According to transition-state theory on r2SCAN+rVV10, the reaction FC6H4NH2* → FC6H4NH2 at a full inhibitor layer of FC6H4NH2 (bound by FC6H4NH2 + OH* → C6H5NF* + H2O; 3.3 per nm²) on amorphous HfO2 with 6.7 OH/nm² (1.19 nm² surface unit cell) (remark: this method missed its lab check on layers' densities and losses; one patch of a glass that a learned potential made; the saddle may be that of another motion) has an Arrhenius E_a of the forward reaction at 250 °C of 0.42 eV, a log10 of the forward pre-exponential factor (in s⁻¹) at 250 °C of 13.3, a log10 of the first-order rate constant of the forward reaction in s⁻¹ at 250 °C of 9.3 and a base-10 logarithm of the reverse rate coefficient in s⁻¹ at 250 °C of 9.1.

According to transition-state theory on rev-vdW-DF2//r2SCAN+rVV10, the reaction C2H3O2* → CH3* + CO2 at a full inhibitor layer of acetic acid (bound by AcOH → C2H3O2* + ½ H2; 5.2 per nm²) on uncovered cubic TaN(100) in a distorted form (1.54 nm² surface unit cell) (remark: r2SCAN+rVV10 missed its lab check on layers' densities and losses; a higher saddle may lie on the way; the ideal slab's distortion is peculiar to this cell; with estimated vibrations) has an Arrhenius E_a of the forward reaction at 250 °C of 2.64 eV, a log10 of the first-order rate constant of the forward reaction in s⁻¹ at 250 °C of -11.9 and a base-10 logarithm of the reverse rate coefficient in s⁻¹ at 250 °C of 7.1.

According to transition-state theory on optB88-vdW//r2SCAN+rVV10, the reaction C4H10O3P* → C4H10O2P* + O* at a full inhibitor layer of butylphosphonic acid (bound by BuPO3H2 → PC4H10O3* + ½ H2; 5.4 per nm²) on bare cobalt(0001) (1.47 nm² surface unit cell) (remark: r2SCAN+rVV10 missed its lab check on layers' densities and losses; with estimated vibrations) has an Arrhenius E_a of the forward reaction at 250 °C of 1.53 eV, a log10 of the first-order rate constant of the forward reaction in s⁻¹ at 250 °C of -1.4 and a log10 of the forward turnover frequency in s⁻¹ at 250 °C, neglecting the reverse reaction of -1.4.

According to transition-state theory on rev-vdW-DF2//r2SCAN+rVV10, the reaction BuPO3H2* → BuPO3H2 at a full inhibitor layer of butylphosphonic acid (bound by BuPO3H2 + OH* → PC4H10O3* + H2O; 3.4 per nm²) on a-MoO3 with 4.1 OH/nm² (Mo native oxide model) (1.46 nm² surface unit cell) (remark: r2SCAN+rVV10 missed its lab check on layers' densities and losses; from a constrained structure, not a true saddle; one patch of a glass that a learned potential made; with estimated vibrations) has an Arrhenius E_a of the forward reaction at 250 °C of 1.33 eV and a log10 of the first-order rate constant of the forward reaction in s⁻¹ at 250 °C of 0.7.

At the transition-state theory on r2SCAN+rVV10 level, the reaction C4H9S* → C4H8 + SH* at a full inhibitor layer of butanethiol (bound by BuSH → C4H9S* + ½ H2; 7.0 per nm²) on bare rhodium(111) (0.99 nm² surface unit cell) (remark: this method missed its lab check on layers' densities and losses; a higher saddle may lie on the way; a lower path may exist; r2SCAN+rVV10's magnetism here may be an artefact; with estimated vibrations) shows an Arrhenius E_a of the forward reaction at 250 °C of 2.29 eV, a log10 of the forward pre-exponential factor (in s⁻¹) at 250 °C of 12.8, a log10 of the first-order rate constant of the forward reaction in s⁻¹ at 250 °C of -9.3 and a base-10 logarithm of the reverse rate coefficient in s⁻¹ at 250 °C of -1.7.

At the transition-state theory on r2SCAN+rVV10 level, the reaction C4H12NSi* → CH3* + C3H9NSi* at a full inhibitor layer of (dimethylamino)trimethylsilane (bound by SiMe3(NMe2) → SiC4H12N* + CH3*; 1.1 per nm²) on bare W-terminated WC(0001) (0.88 nm² surface unit cell) (remark: this method missed its lab check on layers' densities and losses; with estimated vibrations) shows an Arrhenius E_a of the forward reaction at 250 °C of 0.98 eV, a log10 of the forward pre-exponential factor (in s⁻¹) at 250 °C of 13.1, a log10 of the first-order rate constant of the forward reaction in s⁻¹ at 250 °C of 3.6 and a log10 of the forward turnover frequency in s⁻¹ at 250 °C, neglecting the reverse reaction of 3.6.

At the transition-state theory on r2SCAN+rVV10 level, the reaction C4H9S* → C4H9* + S* at a full inhibitor layer of butanethiol (bound by BuSH → C4H9S* + ½ H2; 5.4 per nm²) on bare Pt(111) (1.67 nm² cell) (remark: this method missed its lab check on layers' densities and losses; the reference surface relaxed to a lower form; with estimated vibrations) shows an Arrhenius E_a of the forward reaction at 250 °C of 0.72 eV, a log10 of the forward pre-exponential factor (in s⁻¹) at 250 °C of 12.9, a log10 of the first-order rate constant of the forward reaction in s⁻¹ at 250 °C of 6.0 and a log10 of the forward turnover frequency in s⁻¹ at 250 °C, neglecting the reverse reaction of 6.0.

At the transition-state theory on optB88-vdW//r2SCAN+rVV10 level, the reaction C8H20NSi* → CH2* + C7H18NSi* at a full inhibitor layer of (tert-butyl)(dimethylamino)dimethylsilane (bound by SiMe2(tBu)(NMe2) → SiC8H20N* + ½ H2; 2.0 per nm²) on bare tungsten(110) (1.48 nm² surface unit cell) (remark: r2SCAN+rVV10 missed its lab check on layers' densities and losses; with estimated vibrations) shows an Arrhenius E_a of the forward reaction at 250 °C of 0.57 eV, a log10 of the first-order rate constant of the forward reaction in s⁻¹ at 250 °C of 7.5 and a log10 of the forward turnover frequency in s⁻¹ at 250 °C, neglecting the reverse reaction of 7.5.

At the transition-state theory on rev-vdW-DF2//r2SCAN+rVV10 level, the reaction C3H7O* → C3H6O + H* at a full inhibitor layer of isopropanol (bound by iPrOH → C3H7O* + ½ H2; 3.4 per nm²) on bare Cu(111) (1.48 nm² cell) (remark: r2SCAN+rVV10 missed its lab check on layers' densities and losses) shows an Arrhenius E_a of the forward reaction at 250 °C of 0.96 eV, a log10 of the first-order rate constant of the forward reaction in s⁻¹ at 250 °C of 4.5, a base-10 logarithm of the reverse rate coefficient in s⁻¹ at 250 °C of 5.5, an Arrhenius desorption energy E_des of the gaseous product, T = 250 °C of 0.29 eV and a 250 °C desorption rate constant of the gaseous product, as log10(k/s⁻¹) of 12.8.

At the transition-state theory on r2SCAN+rVV10 level, the reaction C12H28NSi* → CH3* + C11H25NSi* at a full inhibitor layer of (dimethylamino)dimethyl(octyl)silane (bound by SiMe2(nOct)(NMe2) → SiC12H28N* + ½ H2; 1.1 per nm²) on bare TiN(100) surface (1.78 nm² surface unit cell) (remark: this method missed its lab check on layers' densities and losses; a higher saddle may lie on the way; the saddle may be that of another motion; with estimated vibrations) shows an Arrhenius E_a of the forward reaction at 250 °C of 1.89 eV, a log10 of the forward pre-exponential factor (in s⁻¹) at 250 °C of 13.0, a log10 of the first-order rate constant of the forward reaction in s⁻¹ at 250 °C of -5.2 and a log10 of the forward turnover frequency in s⁻¹ at 250 °C, neglecting the reverse reaction of -5.2.

At the transition-state theory on r2SCAN+rVV10 level, the reaction C9H22NO3Si* → C9H20O3Si + NH2* at a full inhibitor layer of (3-aminopropyl)triethoxysilane (bound by APTES → SiC9H22NO3* + H*; 1.7 per nm²) on NH2/NH-terminated amorphous Si3N4 (4.3 NH2/nm², 4.3 NH/nm²) (1.16 nm² surface unit cell) (remark: this method missed its lab check on layers' densities and losses; its edge-sharing tetrahedra may be unusually reactive; one patch of a glass that a learned potential made; the slab has a lower form) shows an Arrhenius E_a of the forward reaction at 250 °C of 2.76 eV, a log10 of the forward pre-exponential factor (in s⁻¹) at 250 °C of 12.5, a log10 of the first-order rate constant of the forward reaction in s⁻¹ at 250 °C of -14.1, a base-10 logarithm of the reverse rate coefficient in s⁻¹ at 250 °C of -11.0, an Arrhenius desorption energy E_des of the gaseous product, T = 250 °C of 1.07 eV and a log10(A_des / s⁻¹) for the gaseous product at 250 °C of 19.8.

According to transition-state theory on optB88-vdW//r2SCAN+rVV10, the reaction C8H17S* → C8H17* + S* at a full inhibitor layer of 1-octanethiol (bound by OctSH → C8H17S* + ½ H2; 5.9 per nm²) on bare molybdenum(110) (1.54 nm² surface unit cell) (remark: r2SCAN+rVV10 missed its lab check on layers' densities and losses; with estimated vibrations) has an Arrhenius E_a of the forward reaction at 250 °C of 0.64 eV, a log10 of the first-order rate constant of the forward reaction in s⁻¹ at 250 °C of 7.2 and a log10 of the forward turnover frequency in s⁻¹ at 250 °C, neglecting the reverse reaction of 7.2.

At the transition-state theory on optB88-vdW//r2SCAN+rVV10 level, the reaction C3H9Si* → CH3* + C2H6Si* at a full inhibitor layer of (dimethylamino)trimethylsilane (bound by SiMe3(NMe2) → SiC3H9* + C2H6N*; 1.1 per nm²) on Ru(0001)-(2×2)-O (0.25 ML, hcp sites) (1.76 nm² surface unit cell) (remark: r2SCAN+rVV10 missed its lab check on layers' densities and losses; with estimated vibrations) shows an Arrhenius E_a of the forward reaction at 250 °C of 1.14 eV, a log10 of the first-order rate constant of the forward reaction in s⁻¹ at 250 °C of 1.9 and a log10 of the forward turnover frequency in s⁻¹ at 250 °C, neglecting the reverse reaction of 1.9.

According to transition-state theory on rev-vdW-DF2//r2SCAN+rVV10, the reaction C4H9S* → C4H9* + S* at a full inhibitor layer of butanethiol (bound by BuSH → C4H9S* + H*; 4.4 per nm²) on bare NiSi(010), in the setting Pnma, whose b is the shortest axis (1.13 nm² cell) (remark: r2SCAN+rVV10 missed its lab check on layers' densities and losses; a lower path may exist; the slab has a lower form; with estimated vibrations) has an Arrhenius E_a of the forward reaction at 250 °C of 0.48 eV, a log10 of the first-order rate constant of the forward reaction in s⁻¹ at 250 °C of 8.9 and a log10 of the forward turnover frequency in s⁻¹ at 250 °C, neglecting the reverse reaction of 8.9.

At the transition-state theory on r2SCAN+rVV10 level, the reaction C4H12NOSi* + H* → C4H13NOSi at a full inhibitor layer of bis(dimethylamino)dimethylsilane (bound by SiMe2(NMe2)2 + H* → SiC4H12N* + C2H7N; 2.8 per nm²) on OH-terminated wz-CoO(0001), 5.7 bridge-bonded OH per nm², a model for cobalt's native oxide (1.40 nm² surface unit cell) (remark: this method missed its lab check on layers' densities and losses; the saddle may be that of another motion) shows an Arrhenius E_a of the forward reaction at 250 °C of 1.82 eV, a log10 of the forward pre-exponential factor (in s⁻¹) at 250 °C of 13.9, a log10 of the first-order rate constant of the forward reaction in s⁻¹ at 250 °C of -3.6 and a base-10 logarithm of the reverse rate coefficient in s⁻¹ at 250 °C of 10.5.